Simulation summary

Q: What does r2SCAN, against HSE06's band edges give for Sc on Si's site in AlSi3C3N [P3m1]?
A: The EA − EV is 0.76 eV, the deepest defect level measured from the nearest band edge is 0.76 eV, the defect luminescence band maximum is 2.04 eV and the defect capture barrier Eb (classical) is 2.92 eV.

Q: What does HSE06 give for triclinic BiCuBr4 [P-1, triclinic]?
A: The computed direct gap Eg^dir is 2.84 eV and the computed band gap in the presence of spin-orbit coupling is 2.10 eV.

Task: estimate the r2SCAN result for K2SrSi2O6 [C2/m].
Answer: net magnetization 0.00 μ_B/atom

Q: What does r2SCAN give for orthorhombic MoCoB [Pnma, orthorhombic]?
A: The bulk modulus B is 329 GPa.

Q: What does r2SCAN give for VW2B4 [Immm]?
A: The bulk modulus B is 327 GPa.

Q: What does r2SCAN+D4 give for monoclinic Sb2AsSe2 [C2/m, monoclinic]?
A: The bulk modulus B is 30 GPa.

Q: What does r2SCAN give for NiSeS [Imma]?
A: The density is 5.05 g/cc, the energy above the convex hull of competing phases is 58 meV/atom, the cohesive energy Ec is 3.70 eV atom⁻¹ and the DOS at the Fermi level is 0.28 per eV per atom.

Task: estimate the r2SCANh result for TlLa3Mo6O24 [P1].
Answer: formation energy -2.45 eV atom⁻¹

Task: estimate the r2SCAN+rVV10 result for Ti2Bi2N [R-3m].
Answer: density 8.95 g/cc, energy above the convex hull of competing phases 68 meV/atom, cohesive energy Ec 4.81 eV atom⁻¹ and DOS at the Fermi level 0.50 per eV per atom

Task: estimate the r2SCAN result for tetragonal CuMg4Zn4Be6AlTe16 [I-4, tetragonal].
Answer: formation energy -0.59 eV atom⁻¹

Task: estimate the r2SCAN result for a neutral oxygen-site vacancy in triclinic bismuth niobate.
Answer: change in total cell magnetization due to one vacancy 0.00 Bohr magnetons

Q: What does r2SCAN+rVV10 give for orthorhombic KIn(CO3)(OH)2 [Cmcm, orthorhombic]?
A: The formation energy is -1.63 eV atom⁻¹.

Q: What does r2SCAN give for the orthorhombic Ti2Al5Ge (010) surface [Cmmm, orthorhombic]?
A: The surface energy is 1.63 J m-2.

Task: estimate the r2SCAN+rVV10 result for tetragonal zirconium silicon selenide [I4/mmm, tetragonal].
Answer: density 5.94 g/cc, energy above the convex hull of competing phases 34 meV/atom, cohesive energy Ec 5.70 eV atom⁻¹ and DOS at the Fermi level 0.18 per eV per atom
Measurements on ZrSiSe (tetragonal, P4/nmm) find a density of 5.98 g/cm³ (X-ray density).

Task: estimate the r2SCAN+rVV10 result for the orthorhombic DyAl3C3 (100) surface [Pnma, orthorhombic] (remark: may be polar).
Answer: surface energy 2.15 J m-2

Q: What does r2SCAN give for NbGa2Al [I-4m2]?
A: The shear modulus of elasticity is 106 GPa and the Young modulus is 254 GPa.

Q: What does r2SCAN give for the orthorhombic Ca5Au2Pb4 (010) surface [Pbam, orthorhombic]?
A: The vacuum work function is 3.32 eV.

Task: estimate the PBEsol result for CeZr5C4N2 [P21/m].
Answer: bulk modulus B 222 GPa

Task: estimate the HSE06 result for monoclinic Ga3IrO6 [P21/m, monoclinic].
Answer: computed band gap Eg 2.11 eV

Task: estimate the r2SCAN result for the (100) surface of Rb2GeW3O12 [P4332].
Answer: surface energy 0.69 J m-2

Q: What does r2SCAN give for monoclinic CaAs2O6 [C2/c, monoclinic]?
A: The formation energy is -1.86 eV atom⁻¹.

Task: estimate the r2SCAN result for the helium interstitial in hexagonal CuZr2N3 [P63/mmc, hexagonal].
Answer: binding energy of a single interstitial He atom -0.85 eV, volume change on inserting one He atom 0.0 Å^3 and change in total cell magnetisation on addition of one helium atom 0.00 Bohr magnetons

Q: What does HSE06 give for cadmium telluride?
A: The computed direct gap Eg^dir is 1.52 eV and the computed band gap in the presence of spin-orbit coupling is 1.22 eV.
Measurements on CdTe (F-43m) find a band gap of 1.47 eV (direct) and a band gap of 1.5 eV (zinc blende).

Task: estimate the r2SCAN result for monoclinic Sr7Ag24BeF48 [Cm, monoclinic].
Answer: density 5.12 g/cc, energy above the convex hull of competing phases 77 meV/atom, cohesive energy Ec 3.63 eV atom⁻¹ and DOS at the Fermi level 0.16 per eV per atom

Task: estimate the r2SCAN result for hexagonal Hf2TiW3 [P63/mmc, hexagonal].
Answer: net magnetization 0.00 μ_B/atom

Task: estimate the r2SCAN+rVV10 result for Heusler Ru2HfSn [Fm-3m].
Answer: formation energy -0.72 eV atom⁻¹

Q: What does r2SCAN give for Ta4NbC5 [R-3m]?
A: The bulk modulus B is 332 GPa.

Q: What does r2SCAN give for the nitrogen interstitial in orthorhombic Y3Ni2Si3 [Cmcm, orthorhombic]?
A: The change in total cell magnetisation on addition of one nitrogen atom is 0.00 Bohr magnetons.

Q: What does r2SCAN give for monoclinic ordered SiSe0.5S1.5 [P21/c, monoclinic]?
A: The formation energy is -0.70 eV atom⁻¹.

Q: What does RPBE give for the (001) surface of W3Pd [P4/nmm]?
A: The DFT (RPBE) adsorption energy for H* is -0.37 eV.

Q: What does r2SCAN+rVV10 give for monoclinic Cs2RbIn2AlSe6 [C2, monoclinic]?
A: The formation energy is -1.19 eV atom⁻¹.

Q: What does G0W0 with spin-orbit coupling give for triclinic GeAs2O7 [P-1, triclinic]?
A: The computed band gap Eg is 5.95 eV.